Simulation summary

With DFT-r2SCAN, we obtain for interstitial Mo in zinc-blende BP in F-43m (neutral) a minimum molybdenum–boron separation r_min of 2.09 Å, an interatomic distance r between Mo and its 2nd–4th closest B atoms of 2.13 Å, a distance between Mo and its 3 nearest P neighbours of 2.42 Å and a distance from Mo to each of its 4th through 6th closest P neighbors of 2.44 Å.